Calculated properties

With transition-state theory on ωB97M-V//r2SCAN+rVV10, we obtain for bis(ethylcyclopentadienyl)ruthenium adsorbed on a full inhibitor layer of dichlorodimethylsilane (bound by SiMe2Cl2 + H* → SiC2H6Cl* + HCl; 2.8 per nm²), less one molecule per cell, on a-SiO2 with a surface OH coverage of 4.1 per nm² (1.45 nm² cell, gas at 10 Pa) (remark: not checked against measurements; one patch of a glass that a learned potential made; the slab has a lower form; with estimated vibrations) a log10 of the equilibrium site occupancy (fraction of sites) by the intact molecule at 250 °C, neglecting reactions of -5.7.